DFT results

Au1 Bi1 Pd1 Pt1 in #216, Pb substituting for Bi, substituted fraction x = 1/8 by r2SCAN+SOC → substitution energy -0.31 eV
F3 Na1 in #166, Cl substituting for F (4-fold site), substituted fraction x = 1/24 by HSE (remark: doubtful: it includes the strain energy of another functional's geometry) → substitution energy 0.22 eV
S3 Se7 Sn4 V1 in #156, Sb substituting for Sn (site 2 of 4), substituted fraction x = 1/12 by HSE06+D3(BJ) (remark: doubtful: it includes the strain energy of another functional's geometry) → substitution energy 1.29 eV
S2 Se2 Sn1 Ti1 in #44, Sb substituting for Ti, substituted fraction x = 1/6 by optB88-vdW (remark: doubtful: it includes the strain energy of another functional's geometry) → substitution energy 3.42 eV
Ba4 La1 O12 Ru3 in #166, Mo substituting for Ru (site 1 of 2), substituted fraction x = 1/6 by r²SCAN (remark: not the ground state) → substitution energy -3.24 eV
Ca2 Cu2 Mg1 in #164, Cd substituting for Mg, substituted fraction x = 1/6 by GAM (remark: doubtful: it relaxed to a cell whose proportions differ from the given one's by over 8%) → substitution energy -0.01 eV
Al4Hf2ZrC6 in R-3m, Zn substituting for Al (site 1 of 2), 1 in 16 by PET-OMat-S (machine-learned potential) → substitution energy 1.95 eV
Al2 Ir2 Mn3 Ti1 in #115, vanadium substituting for Ti, substituted fraction x = 1/4 by GGA-PBEsol (remark: doubtful) → substitution energy 0.60 eV
Mg1 O8 Zn7 in #160, Ni substituting for Zn (site 4 of 7), substituted fraction x = 1/21 by r²SCAN → substitution energy 1.72 eV
aluminum nitride in #216, Sb substituting for Al, substituted fraction x = 1/27 by HSE (remark: doubtful: it includes the strain energy of another functional's geometry) → substitution energy 8.10 eV
beta-selenium dioxide in #26, Ti substituting for Se (site 2 of 2), substituted fraction x = 1/8 by r2SCAN+rVV10 → substitution energy -6.03 eV
CZTS in #82, Na substituting for Zn, substituted fraction x = 1/4 by SevenNet-0 (machine-learned potential) → substitution energy 0.09 eV
Cu6 Ga6 Y1 in #12, Hg substituting for Ga (site 3 of 3), substituted fraction x = 1/12 by SG4 (remark: doubtful: it includes the strain energy of another functional's geometry) → substitution energy 0.77 eV
NiAs-type MgTe in P63/mmc, Re substituting for Mg, 1 in 18 by r²SCAN → substitution energy 4.84 eV
Bi1 Mg2 O6 Y1 in #146, Sb substituting for Bi, substituted fraction x = 1/4 by HSE (remark: doubtful: it includes the strain energy of another functional's geometry) → substitution energy -2.63 eV
Ca5 Ge3 O1 in #69, Si substituting for Ge (8-fold site), substituted fraction x = 1/12 by GGA-PBEsol → substitution energy 0.50 eV
Ba2LaTaO6 in R-3, Pt substituting for Ta, 1 in 4 by WC (remark: doubtful: it includes the strain energy of another functional's geometry) → substitution energy 9.18 eV
NbAu2 in P6/mmm, Al substituting for Nb, 1 in 9 by GGA-PBEsol (remark: doubtful) → substitution energy 0.64 eV
Ga6AlAs4Sb3 in P1, Sn substituting for As (site 2 of 4), 1 in 8 by r2SCAN+D3(BJ)+SOC (remark: doubtful: it includes the strain energy of another functional's geometry) → substitution energy 1.38 eV
Y6P3TeSe2 in P-1, S substituting for Se, 1 in 6 by HSE (remark: doubtful: it includes the strain energy of another functional's geometry) → substitution energy -0.17 eV
AcCd2BiO6 in R3, Ga substituting for Cd (site 2 of 2), 1 in 6 by r²SCAN → substitution energy -1.77 eV
Mo1 S8 W1 Zr2 in #6, Ta substituting for Zr (site 2 of 2), substituted fraction x = 1/8 by r²SCAN (remark: doubtful: it includes the strain energy of another functional's geometry) → substitution energy 0.59 eV
Ag1 Cu1 Ge1 Hg1 Te4 in #82, Cd substituting for Hg, substituted fraction x = 1/5 by PBEsol+D3(BJ) (remark: doubtful: it includes the strain energy of another functional's geometry) → substitution energy -0.33 eV
monoclinic tantalum ditelluride in #12, P substituting for Te (site 2 of 3), substituted fraction x = 1/18 by HSE06+D3(BJ) (remark: doubtful: the cells may differ in a second way, such as a distortion that only some of them made, so their differences needn't come from the stated change) → substitution energy 0.79 eV
hexagonal GaTe in P63/mmc, Pt substituting for Te, 1 in 16 by r²SCAN (remark: doubtful: it includes the strain energy of another functional's geometry) → substitution energy 1.50 eV
Sc1 Se2 Y1 in #123, Cl substituting for Se (next to 2 Sc and 4 Y), substituted fraction x = 1/16 by MACE-MPA-0 (machine-learned potential) → substitution energy 0.93 eV
Co1 Fe1 Ti1 V1 in #216, Nb substituting for Ti, substituted fraction x = 1/8 by r²SCAN (remark: doubtful) → substitution energy 0.72 eV
indium germanate in #227, W substituting for Ge, substituted fraction x = 1/8 by r2SCAN+rVV10 (remark: doubtful: it includes the strain energy of another functional's geometry) → substitution energy 0.71 eV
Co2 Cu2 In3 Sb3 in #156, Ru substituting for Co (next to 1 Cu, 1 In and 6 Sb), substituted fraction x = 1/6 by PET-OMat-S (machine-learned potential) → substitution energy 0.05 eV
Ca5Au2 in P-1, Sr substituting for Ca (3-fold site), 1 in 20 by r²SCAN → substitution energy 0.14 eV
Sc2Ru3Ni in R-3m, Hf substituting for Sc, 1 in 8 by r2SCAN+rVV10 → substitution energy 0.08 eV
Al5 Ca1 Rh1 in #123, Zr substituting for Ca, substituted fraction x = 1/4 by r²SCAN → substitution energy -1.67 eV